Simulation summary

MACE-MPA-0 (machine-learned potential) run on Pt6InAl (P4/mmm) finished: elastic constant C44 = 87.40 GPa, Poisson's ratio (Hill average) = 0.356, longitudinal speed of sound in a polycrystal = 4.121 km/s, transverse speed of sound in a polycrystal = 1.947 km/s, elastic Debye temperature = 259.5 K
DFT (LDA) run on Li3Y3Pd2PtSi3 (Cc) (remark: doubtful: it includes the strain energy of another functional's geometry) finished: formation energy = -0.80 eV per atom
DFT (r2SCAN) run on Co3Ni2Cu2 (R3m), at 6 GPa finished: density of states within about 0.2 eV of the Fermi level = 0.758 states/eV per atom, spin polarisation near the Fermi level = -65.36 %, largest spin moment on one atom = 1.879 μB
DFT (PBEsol) run on Mo5Cu (C2/m) finished: density of states within about 0.2 eV of the Fermi level = 0.776 states/eV per atom
r2SCAN+rVV10 run on PbZrO3 (Pbam), +1% biaxial strain in the (001) plane finished: mean electron effective mass = 0.38 electron masses
SevenNet-l3i5 (machine-learned potential) run on Y3Au2Ag3 (P-62m), +3% uniaxial strain along [11-20] finished: volume = 23.4 Å³ per atom
HSE06+D3(BJ) run on tantalum disulfide (Fmm2), started as Fmm2 finished: density of states within about 0.4 eV of the Fermi level = 0.517 states/eV per atom
SCAN+rVV10 run on Ga3AlN2Sb2 (Pm) finished: reflectance at 589 nm = 52.41 %, refractive index at 589 nm = 2.091, extinction coefficient at 589 nm = 2.832, refractive index at 193 nm = 1.327, extinction coefficient at 193 nm = 1.996
MACE-MPA-0 (machine-learned potential) run on Sr4Hg5La (P4/mmm) finished: lowest optical phonon at the zone centre (negative if imaginary) = 24.46 cm⁻¹
DFT (PBEsol) run on WCo5 (Amm2), on the lattice of WIr5 finished: net magnetic moment = 1.19 μB per atom
DFT (LDA) run on trimanganese silicide (P63/mmc), spins 120° order finished: net magnetic moment = 0.00 μB per atom
r2SCAN+D3(BJ) run on NbSiSe (P4/nmm) finished: formation energy = -0.77 eV per atom
rev-vdW-DF2+SOC run on Hf3VS8 (R-3m) finished: theoretical band gap = 0.00 eV
rVV10 run on C4H9NO4Se (Pc), at 3 GPa finished: mean electron effective mass = 1.90 electron masses
TASK run on RaAgSF (P4/nmm), -1.5% uniaxial strain along [001] finished: hole mass (harmonic mean over directions) = 1.019 m_e
HISS+SOC run on V3Al (Cmcm) finished: theoretical band gap = 0.00 eV [experiment: V3Al (phase not stated): band gap 0 eV (a metal, no gap)]